Calculated properties

Within DFT (r2SCAN), an O atom (bonded to 1 In, 1 Ga and 1 Zn; 3.51 Å from the defect) at an O vacancy (charge +2; the missing O was bonded to 2 In, 1 Ga and 1 Zn; nearest metals Ga at 1.7 Å, Zn at 2.1 Å, In at 2.4 Å, In at 2.5 Å and In at 3.5 Å) in amorphous In-Ga-Zn oxide (In:Ga:Zn = 2:3:1) (remark: such values missed their lab check; a learned potential made the glass; includes a lasting rearrangement of the glass) is found to have a C_Q(¹⁷O) of 4.79 MHz and an electric-field-gradient (EFG) asymmetry η of 0.73. gaseous MoBr2(CO)⁻ (anion of: dibromo(carbonyl)molybdenum) was studied in ωB97M-V//ωB97X-D3(BJ), where its multiplicity of the electronic ground state equals 4.